Crystal & Symmetry & Method & Remark & Result \\
\hline
hexagonal Ga$_{3}$PdAgRhY$_{3}$ & #174 & MACE-MPA-0 (machine-learned potential) & - & Hill-averaged shear modulus G$_{H}$ 27.65 GPa; polycrystalline Young's modulus (Hill) 74.60 GPa; highest zone-center phonon frequency of the computed cell 177.1 1/cm; energy of mixing ΔE$_{mix}$ (reference states: Y$_{3}$RhPd$_{2}$Ga$_{3}$ and Y$_{3}$RhAg$_{2}$Ga$_{3}$, both in space group P-62m) 1.853 meV/atom; VRH Poisson's ratio 0.349; speed of sound (longitudinal, polycrystalline) 4.086 km/s \\
monoclinic NiCo$_{3}$Ti$_{8}$ & #12 & MACE-MPA-0 (machine-learned potential) & - & Hill-averaged shear modulus G$_{H}$ 48.45 GPa; polycrystalline Young's modulus (Hill) 131.3 GPa; highest zone-center phonon frequency of the computed cell 307.1 1/cm; energy of mixing ΔE$_{mix}$ (reference states: Ti$_{2}$Co and Ti$_{2}$Ni, both in space group I4/mmm) 5.224 meV/atom; VRH Poisson's ratio 0.355; speed of sound (longitudinal, polycrystalline) 6.042 km/s \\
tetragonal BaMnP2Rh & I-4m2 & MACE-MPA-0 (machine-learned potential) & - & Hill-averaged shear modulus G$_{H}$ 36.84 GPa; polycrystalline Young's modulus (Hill) 92.46 GPa; C$_{11}$ 141.9 GPa; C$_{12}$ 34.73 GPa; C$_{13}$ 44.25 GPa; C$_{33}$ 67.26 GPa \\
cubic RhAgCs$_{2}$F$_{6}$ & #225 & PBEsol & - & Hill-averaged shear modulus G$_{H}$ 16.35 GPa; polycrystalline Young's modulus (Hill) 44.41 GPa; C$_{11}$ 74.13 GPa; C$_{12}$ 41.07 GPa; C$_{44}$ 16.23 GPa \\
orthorhombic ordered Cs$_{0.5}$K$_{0.5}$S & #44 & MACE-MPA-0 (machine-learned potential) & doubtful: it relaxed to a cell whose proportions differ from the given one's by over 8% & Hill-averaged shear modulus G$_{H}$ 5.25 GPa; polycrystalline Young's modulus (Hill) 14.09 GPa; VRH Poisson's ratio 0.342; speed of sound (longitudinal, polycrystalline) 2.962 km/s; transverse wave speed c$_{T}$ in a polycrystalline solid 1.452 km/s; Debye characteristic temperature from elastic data 142.7 K \\
orthorhombic Na$_{2}$RbP & #59 & PET-MAD-S 1.6 (machine-learned potential) & - & Hill-averaged shear modulus G$_{H}$ 11.16 GPa; polycrystalline Young's modulus (Hill) 27.68 GPa; VRH Poisson's ratio 0.240; speed of sound (longitudinal, polycrystalline) 3.771 km/s; transverse wave speed c$_{T}$ in a polycrystalline solid 2.206 km/s; Debye characteristic temperature from elastic data 236.0 K \\
monoclinic Zn$_{2}$HgSeTe$_{2}$ & #8 & PBEsol & - & Hill-averaged shear modulus G$_{H}$ 20.34 GPa; polycrystalline Young's modulus (Hill) 53.78 GPa; VRH Poisson's ratio 0.322 \\
rhombohedral Sr$_{2}$AsAt & #166 & PET-MAD-S 1.6 (machine-learned potential) & - & Hill-averaged shear modulus G$_{H}$ 13.42 GPa; polycrystalline Young's modulus (Hill) 34.23 GPa; VRH Poisson's ratio 0.275; speed of sound (longitudinal, polycrystalline) 2.936 km/s; transverse wave speed c$_{T}$ in a polycrystalline solid 1.636 km/s; Debye characteristic temperature from elastic data 161.2 K \\
ScZrGe4 & Amm2 & PET-MAD-S 1.6 (machine-learned potential) & - & Hill-averaged shear modulus G$_{H}$ 66.35 GPa; polycrystalline Young's modulus (Hill) 160.6 GPa; VRH Poisson's ratio 0.210; speed of sound (longitudinal, polycrystalline) 5.304 km/s; transverse wave speed c$_{T}$ in a polycrystalline solid 3.212 km/s; Debye characteristic temperature from elastic data 400.6 K \\
NbCo4Al5 & P4/mmm & MACE-MPA-0 (machine-learned potential) & - & Hill-averaged shear modulus G$_{H}$ 102.9 GPa; polycrystalline Young's modulus (Hill) 260.8 GPa; C$_{11}$ 294.0 GPa; C$_{12}$ 130.3 GPa; C$_{13}$ 139.6 GPa; C$_{33}$ 274.0 GPa \\
monoclinic TiCsTe$_{2}$ & #15 & PBEsol & - & Hill-averaged shear modulus G$_{H}$ 6.13 GPa; polycrystalline Young's modulus (Hill) 15.88 GPa; largest on-site spin moment 0.878 μB; VRH Poisson's ratio 0.295; speed of sound (longitudinal, polycrystalline) 2.152 km/s; transverse wave speed c$_{T}$ in a polycrystalline solid 1.160 km/s \\
monoclinic Zn$_{2}$Cd$_{3}$MgTe$_{3}$Se$_{3}$ & #8 & MACE-MPA-0 (machine-learned potential) & - & Hill-averaged shear modulus G$_{H}$ 15.94 GPa; polycrystalline Young's modulus (Hill) 42.27 GPa; highest zone-center phonon frequency of the computed cell 263.7 1/cm; energy of mixing ΔE$_{mix}$ (reference states: MgCd$_{3}$Zn$_{2}$Se$_{6}$ and MgCd$_{3}$Zn$_{2}$Te$_{6}$, both in space group Cm) 12.97 meV/atom; VRH Poisson's ratio 0.326; speed of sound (longitudinal, polycrystalline) 3.507 km/s \\
tetragonal ordered Mg$_{0.25}$Hg$_{0.5}$Zn$_{0.25}$Se & #121 & PBEsol & - & Hill-averaged shear modulus G$_{H}$ 16.72 GPa; polycrystalline Young's modulus (Hill) 45.41 GPa; C$_{11}$ 67.63 GPa; C$_{12}$ 47.47 GPa; C$_{13}$ 46.65 GPa; C$_{33}$ 63.50 GPa \\
monoclinic Zn$_{4}$Ir$_{4}$YLa$_{3}$Ca$_{4}$ & #5 & SevenNet-l3i5 (machine-learned potential) & - & Hill-averaged shear modulus G$_{H}$ 19.59 GPa; polycrystalline Young's modulus (Hill) 53.00 GPa; highest zone-center phonon frequency of the computed cell 192.7 1/cm; energy of mixing ΔE$_{mix}$ (reference states: CaLaIrZn and CaYIrZn, both in space group Amm2) 0.758 meV/atom; VRH Poisson's ratio 0.352; speed of sound (longitudinal, polycrystalline) 3.469 km/s \\
tetragonal Co$_{4}$RuSi$_{5}$ & #123 & PET-OMat-S (machine-learned potential) & - & Hill-averaged shear modulus G$_{H}$ 62.06 GPa; polycrystalline Young's modulus (Hill) 169.5 GPa; C$_{11}$ 267.4 GPa; C$_{12}$ 205.8 GPa; C$_{13}$ 167.4 GPa; C$_{33}$ 274.9 GPa \\
MgPt5Zn4 & P4/mmm & SevenNet-0 (machine-learned potential) & - & Hill-averaged shear modulus G$_{H}$ 30.33 GPa; polycrystalline Young's modulus (Hill) 85.81 GPa; C$_{11}$ 200.3 GPa; C$_{12}$ 142.6 GPa; C$_{13}$ 160.1 GPa; C$_{33}$ 182.6 GPa \\
V5MoMn4 & P4/mmm & PET-OMat-S (machine-learned potential) & - & Hill-averaged shear modulus G$_{H}$ 96.09 GPa; polycrystalline Young's modulus (Hill) 251.2 GPa; C$_{11}$ 404.4 GPa; C$_{12}$ 117.3 GPa; C$_{13}$ 126.0 GPa; C$_{33}$ 405.1 GPa \\
monoclinic AgCoY$_{4}$ & #15 & MACE-MPA-0 (machine-learned potential) & - & Hill-averaged shear modulus G$_{H}$ 13.98 GPa; polycrystalline Young's modulus (Hill) 38.17 GPa; VRH Poisson's ratio 0.365; speed of sound (longitudinal, polycrystalline) 3.431 km/s; transverse wave speed c$_{T}$ in a polycrystalline solid 1.581 km/s; Debye characteristic temperature from elastic data 179.4 K \\
Ba4La4SbAs3 & Amm2 & PET-OMat-S (machine-learned potential) & - & Hill-averaged shear modulus G$_{H}$ 15.26 GPa; polycrystalline Young's modulus (Hill) 39.19 GPa; highest zone-center phonon frequency of the computed cell 125.2 1/cm; energy of mixing ΔE$_{mix}$ (reference states: BaLaSb and BaLaAs, both in space group I4/mmm) 5.809 meV/atom; VRH Poisson's ratio 0.284; speed of sound (longitudinal, polycrystalline) 2.984 km/s \\
tetragonal Al$_{2}$Co$_{3}$Mo & #123 & PET-OMat-S (machine-learned potential) & - & Hill-averaged shear modulus G$_{H}$ 116.5 GPa; polycrystalline Young's modulus (Hill) 292.0 GPa; C$_{11}$ 339.6 GPa; C$_{12}$ 110.3 GPa; C$_{13}$ 150.4 GPa; C$_{33}$ 278.4 GPa \\
Zr12C6AsP2Se3 & P-62m & SevenNet-0 (machine-learned potential) & - & Hill-averaged shear modulus G$_{H}$ 75.78 GPa; polycrystalline Young's modulus (Hill) 195.3 GPa; highest zone-center phonon frequency of the computed cell 429.2 1/cm; energy of mixing ΔE$_{mix}$ (reference states: Zr$_{4}$C$_{2}$PSe and Zr$_{4}$C$_{2}$AsSe, both in space group P-6m2) 2.526 meV/atom; VRH Poisson's ratio 0.288; speed of sound (longitudinal, polycrystalline) 6.271 km/s \\
monoclinic Zn$_{2}$CaRb$_{2}$S$_{4}$ & #12 & SevenNet-0 (machine-learned potential) & - & Hill-averaged shear modulus G$_{H}$ 14.10 GPa; polycrystalline Young's modulus (Hill) 36.11 GPa; highest zone-center phonon frequency of the computed cell 282.7 1/cm; VRH Poisson's ratio 0.281; speed of sound (longitudinal, polycrystalline) 3.716 km/s; transverse wave speed c$_{T}$ in a polycrystalline solid 2.051 km/s \\
monoclinic Mg$_{2}$Ge$_{3}$O$_{8}$ & #12 & rigid-ion Morse (force field) & - & Hill-averaged shear modulus G$_{H}$ 58.55 GPa; polycrystalline Young's modulus (Hill) 156.6 GPa; VRH Poisson's ratio 0.337; speed of sound (longitudinal, polycrystalline) 7.064 km/s; transverse wave speed c$_{T}$ in a polycrystalline solid 3.502 km/s; Debye characteristic temperature from elastic data 533.5 K \\
rhombohedral Te$_{2}$As$_{2}$Se & #166 & rVV10 & - & Hill-averaged shear modulus G$_{H}$ 23.16 GPa; polycrystalline Young's modulus (Hill) 57.94 GPa; C$_{11}$ 93.20 GPa; C$_{12}$ 21.88 GPa; C$_{13}$ 24.45 GPa \\